Computed values

Cu1 O3 V1 [#2] by r2SCAN+U → E_f -1.77 eV atom⁻¹
In9 Se8 [#194], no spin by r2SCAN+rVV10 → E_f -0.54 eV atom⁻¹
Nb8 O12 Rb3 [#139] by DFT (PBEsol) → E_f -2.20 eV atom⁻¹
O3 Sb1 Tl1 [#148] by rev-vdW-DF2 → E_f -1.32 eV atom⁻¹
Gd1 O6 Os1 Sr2 [#12] by DFT (r2SCAN) → E_f -2.70 eV atom⁻¹
Cs2AuN3 [P4/mbm] by r2SCAN+rVV10 → E_f -0.27 eV atom⁻¹
As2 Cd1 Li2 Sr1 [#156] by r2SCAN+rVV10 → E_f -0.93 eV atom⁻¹
Cs2 Hg3 Te4 [#72] by r2SCAN+rVV10 → E_f -0.63 eV atom⁻¹